Computed values

We ran RPBE ΔSCF on r²SCAN+rVV10 geometries on a surface Ru atom (bonded to O and 9 Ru, and to N of the adsorbate; 1.0 Å below the adsorbate-free surface's top heavy atom) beside intact adsorbed NH2 on (2×2)-O/Ru(0001) (0.25 ML, hcp hollow) (adsorption density 0.99 nm⁻²) and found that its Ru 3d5/2 binding energy (referenced to the Fermi level, calibrated to one measured line) is 280.17 eV and its ΔBE(Ru 3d5/2) vs. the substrate peak is 0.18 eV. When a surface Ru atom (bonded to 6 Al and 4 Ru, and to Si and Br of the adsorbate; 0.2 Å above the adsorbate-free surface's top heavy atom) beside reacted SiBr4 (split into BrSi (on Ru), 2 × Br (on Al and Ru) and Br (on Ru)) on bare RuAl(110) (coverage 1.00 per nm²) is calculated with r²SCAN ΔSCF on r²SCAN+rVV10 geometries (remark: its lab check passed, but had no case like this; its calibration, in a metal, may not carry over; other products may be lower), the Ru 3d5/2 binding energy (referenced to the Fermi level, calibrated to one measured line) is 279.07 eV.